Calculated properties

compound & symmetry & system & method & remark & result \\
\hline
tetragonal WCo2Ni & I4/mmm & - & r²SCAN+rVV10 & - & mean atomic volume 11.3 Å³/atom \\
orthorhombic LaCuO3 & Pbcm & (110) surface plane, 7.6 Å film & vdW-DF-C09 & - & E_vac − E_CBM 3.82 eV \\
orthorhombic PtAu3 & Pmmm & - & HSE06 & - & DOS within ~0.2 eV of E_F 0.291 states/eV per atom; Fermi velocity averaged over the Fermi surface 9.868 10⁵ m/s \\
monoclinic V2Sn2S3Se5 & Cm & sheet, 1 layer & HSE06+D3(BJ) & - & net spin moment 0.20 μB/atom \\
orthorhombic ScAgSe2 & P212121 & (100) surface plane, 6.0 Å film & PBEsol & - & surface energy per unit area 0.62 J m-2 \\
L12 TiRh3 & - & - & HISS & - & DOS within ~0.4 eV of E_F 0.510 states/eV per atom \\
trigonal Nb3V2CN4 & P3m1 & neutral vacancy on the niobium sublattice (site 3 of 3), 40-atom cell & LDA & - & DOS within ~0.4 eV of E_F 0.370 states/eV per atom \\
tetragonal MgC2 & P42/mnm & ruthenium at the magnesium position, 6.25% Ru & r²SCAN & - & calculated largest eigenvalue gap in the neighborhood of the Fermi level 2.009 eV; calculated HOMO-LUMO gap 2.009 eV \\
hexagonal V3AlC2 & P63/mmc & neutral interstitial hydrogen, 48-atom cell, from the pure elements & LDA & doubtful: it includes the strain energy of another functional's geometry & E_f 0.09 eV \\
trigonal Pd2Ag7 & P-31m & (10-10) surface plane, 8.5 Å film & GAM & doubtful: it includes the strain energy of another functional's geometry & surface energy per unit area 0.90 J m-2 \\
triclinic Cd2Zn4SeTe5 & P1 & - & r²SCAN & - & length of lattice vector a 4.366 Å; b-axis lattice constant 7.611 Å; length of lattice vector c 11.55 Å \\
Cd2SnO4 & Pbam & Li substituting for Cd, 1 in 8 & PBEsol & - & ΔE_sub 0.15 eV \\
La2Pt5Zn5 & Pmmm & neutral La vacancy (next to 10 Pt and 8 Zn), 24-atom cell & BEEF-vdW & - & DOS within ~0.4 eV of E_F 0.423 states/eV per atom \\
hexagonal ZrNiGe & P63mc & (11-20) surface plane, 6.1 Å film & PBEsol & - & surface energy per unit area 2.35 J m-2 \\
orthorhombic BaZnInGa2 & Imm2 & (100) surface plane, 11.3 Å film & r²SCAN & - & workfunction 3.48 eV \\
BaAu2AlSn & Cmme & Si substituting for Sn, 1 in 6 & r²SCAN & - & DOS within ~0.4 eV of E_F 0.438 states/eV per atom \\